DFT results

According to ωB97M-V/SMD//B3LYP-D4 with no outer waters, [Cu(C6H4N3)2]- (solvent: water) (linear, singlet, ligand bound by 2 ring N; ligand, in any protonation state: benzotriazole) has a Wiberg bond index (WBI) for Cu–N(ligand ring) of 0.29.